Ca2 Cl1 Cs2 F3 H2 in Fmmm, #69
functional: r²SCAN
bulk modulus B_0: 37 GPa